Simulation summary

[r²SCAN] WRhPt2 (I-4m2): L* = 84, redness (a*) = -4, CIELAB yellow-blue coordinate b* = -1, colour coordinate C* (CIELAB) = 4
[r²SCAN] cubic La7Mg (Fm-3m, cubic): L* = 89, redness (a*) = -2, CIELAB yellow-blue coordinate b* = 1, colour coordinate C* (CIELAB) = 2
[r²SCAN] tetragonal Sr2Pt4ZnSn3 (P-4m2, tetragonal): L* = 80, redness (a*) = -3, CIELAB yellow-blue coordinate b* = 8, colour coordinate C* (CIELAB) = 8
[r²SCAN] triclinic Zr4Ni2H9 (P-1, triclinic): L* = 74, redness (a*) = 0.00, CIELAB yellow-blue coordinate b* = 4, colour coordinate C* (CIELAB) = 4
[r²SCAN] SrIrZnGa2 (P4/mmm): L* = 70, redness (a*) = -1, CIELAB yellow-blue coordinate b* = -4, colour coordinate C* (CIELAB) = 4
[r²SCAN+rVV10] orthorhombic La3SbTe2 (Immm, orthorhombic): L* = 57, redness (a*) = 2, CIELAB yellow-blue coordinate b* = -6, colour coordinate C* (CIELAB) = 6
[r²SCAN] orthorhombic Ta3RuPt2 (Pmma, orthorhombic): L* = 81, redness (a*) = -1, CIELAB yellow-blue coordinate b* = 5, colour coordinate C* (CIELAB) = 5
[r²SCAN] monoclinic ScPd3Pt (C2/m, monoclinic): L* = 79, redness (a*) = 0.00, CIELAB yellow-blue coordinate b* = 0.00, colour coordinate C* (CIELAB) = 0.00